Computed values

With LDA+U, we obtain for Fe2Cr3Se8 (space group R3m) a net magnetic moment of 0.65 μB/atom. Calculations on iron platinum fluoride (FePtF₆) (space group R3̄, #148) with SevenNet-l3i5 (machine-learned potential) yield an elastic constant C44 of 27.21 GPa, a Poisson's ratio (Hill average) of 0.207, a longitudinal speed of sound in a polycrystal of 2.746 km/s, a transverse speed of sound in a polycrystal of 1.669 km/s and an elastic Debye temperature of 230.6 K. Calculations on potassium gold cadmium sulfide (KAuCdS₂) (space group P2/c, #13) (with the lattice vectors of KAuCdSe₂) with DFT (r2SCAN) yield a shear modulus (Hill average) of 6.88 GPa, a Young's modulus (Hill average) of 17.68 GPa, a Poisson's ratio (Hill average) of 0.285, a longitudinal speed of sound in a polycrystal of 2.197 km/s and a transverse speed of sound in a polycrystal of 1.204 km/s. With PET-OMat-S (machine-learned potential), we obtain for niobium molybdenum fluoride (NbMoF₆) (space group Fm3̄m, #225) a bulk modulus of 83 GPa. With PET-OMAD-S (machine-learned potential), we obtain for InB3N4 (space group Amm2) (+0.75% biaxial strain in the (010) plane) a volume of 9.8 Å³/atom. Calculations on zinc-blende CoN ((110)-plane biaxial strain: +2%, cell clamped out of plane) with hybrid DFT (HSE06) yield a density of states within about 0.2 eV of the Fermi level of 0.602 states/eV per atom and a mean Fermi velocity of 5.886 10⁵ m/s. Calculations on palladium nickel tin antimonide (Pd₇Ni₂Sn₂Sb) (space group P3̄m1, #164) with DFT (PBEsol) yield a density of 11.15 g/cm³, a mean distance to the nearest neighbour of 2.666 Å, a lattice constant a of 4.404 Å, a lattice constant c of 10.83 Å and a mean distance from the Pd site to its first shell of neighbours of 2.825 Å. Calculations on intermetallic Fe₂Pd₆CuAg (space group Cm, #8) with PET-OMat-S (machine-learned potential) yield a volume of 14.7 Å³/atom. Calculations on C₆H₁₄Se₅ (space group C2, #5) (at 3 gigapascals) with HSE06+D3 yield a volume of 10.8 Å³/atom. Calculations on AlGaSSe2 (space group Cm) (Cm order with 71% unlike pairs) with DFT (r2SCAN) yield a volume of 24.3 Å³/atom. Calculations on MgTi₂O₄ spinel (space group Fd3̄m, #227) (under uniaxial strain of -1.2% in the [111] direction) with PET-OMAD-S (machine-learned potential) yield an energy relative to the unstrained cell of 0.599 meV/atom and a uniaxial stress, positive in tension of -1.361 GPa. Calculations on intermetallic Pd₆Pt (space group C2/m, #12) with MACE-MPA-0 (machine-learned potential) yield a shear modulus (Hill average) of 51.10 GPa, a Young's modulus (Hill average) of 138.5 GPa, a Poisson's ratio (Hill average) of 0.355, a longitudinal speed of sound in a polycrystal of 4.213 km/s, a transverse speed of sound in a polycrystal of 1.999 km/s and an elastic Debye temperature of 268.8 K. With SCAN+rVV10, we obtain for ordered Sr₀.₅Ca₀.₅SnO₃ (space group P4/mmm, #123) (with the lattice vectors of BaCaSn₂O₆) a calculated band gap of 2.02 eV. Calculations on intermetallic La₄NiPt₃Sn₂ (space group Cm, #8) (biaxially strained by +2% in the (010) plane) with DFT (PBEsol) yield a density of states within about 0.2 eV of the Fermi level of 0.650 states/eV per atom, an energy relative to the unstrained cell of 5.971 meV/atom and a mean in-plane stress, positive in tension of 1.980 GPa. Calculations on hafnium silver zinc fluoride (Hf₂Ag₂ZnF₁₄) (space group C2/m, #12) (at 5 gigapascals) with DFT (PBEsol) yield a mean electron effective mass of 1.50 m_e. Calculations on ordered CaMg₀.₅Hg₀.₅Bi₂ (space group I4̄m2, #119) with MACE-MPA-0 (machine-learned potential) yield a bulk modulus of 35 GPa.